DFT results

1. tetragonal ordered Pt<sub>2</sub>Ge<sub>0.5</sub>Si<sub>0.5</sub> (P4mm): vdW-DF3-opt2 computed energy gap 0.00 eV
2. orthorhombic W-Ru-Ir-Rh compound WRuIrRh (Pmmm): r2SCAN+rVV10 E<sub>f</sub> -0.24 eV/atom
3. cubic magnesium silicide (Mg<sub>2</sub>Si) (Fm-3m): vdW-DF-C09 lowest q = 0 optical phonon frequency ν<sub>opt</sub> (minus sign if imaginary) 284.5 cm-1
4. orthorhombic platinum nickel silicide (Pt<sub>5</sub>NiSi<sub>3</sub>) (Amm2): r2SCAN density of states within about 0.2 eV of the Fermi energy 0.208 states/eV per atom
5. monoclinic Ga<sub>2</sub>SSe<sub>2</sub> (Cm): PBEsol polycrystalline transverse sound velocity 2.132 km s⁻¹, Debye temperature from elastic constants 246.6 K
6. hexagonal Zr<sub>3</sub>W<sub>3</sub>Ge<sub>2</sub>Si (P-62m): rev-vdW-DF2 (remark: doubtful: it includes the strain energy of another functional's geometry) E<sub>f</sub> -0.43 eV/atom
7. rhombohedral beryllium cadmium zinc selenide (Be<sub>2</sub>CdZn<sub>2</sub>Se<sub>5</sub>) (R3m): r2SCAN E<sub>f</sub> -0.79 eV/atom
8. TaAsS (P21/c): PBEsol V/N 17.8 Å³ per atom
9. MgZn2Se3 (Imm2): r2SCAN effective mass of electrons 0.16 m₀
10. BaSrAg2P2 (P-3m1), -1.2% biaxial strain in the (0001) plane: r2SCAN computed smallest direct gap 0.755 eV
11. HfNb3Si2C6 (P3m1), on the lattice of HfTi3Si2C6: SOGGA11 density of states within about 0.4 eV of the Fermi energy 0.379 states/eV per atom
12. KTaN2 (I-42d): MS-B86bl hole effective mass m<sub>h</sub>* harmonically averaged over directions 0.926 m₀